Compound, Case, Theory, Remark, (+1/-1) charge transition level above the VBM of amorphous HfO2 [eV]
interstitial H atom in the vicinity of the a-HfO2/a-SiO2 interface, "4.0 Å inside a-HfO2 from interface 2, coordinated by 1 O (q = +1) or 3 Hf (q = -1)", r2SCAN meta-GGA, one site in one model; its depth differs with its charge; the same calculation in HSE06 missed its lab check, 3.19